crystal	space group	system	method	remark	result
In2Al2SbPAs2	Pm	-	r²SCAN	-	hole effective mass (harmonic mean over directions) 0.352 m0; excess enthalpy over a mechanical mixture of Pmn21 InAlPAs and Pmn21 InAlSbAs 16.21 meV/atom
Sr2Ca2SiGe	Pmn21	(100) surface, 7.4 Å film	GGA-PBEsol	-	electron affinity (EA) 3.00 eV
TeS3	Im-3m	(111) surface, 8.0 Å film	GGA-PBE	-	calculated energy gap 0.00 eV
orthorhombic Pt<sub>3</sub>ZnS<sub>4</sub>O<sub>2</sub>	Amm2	-	WC	doubtful: it includes the strain energy of another functional's geometry	formation energy -0.54 eV/atom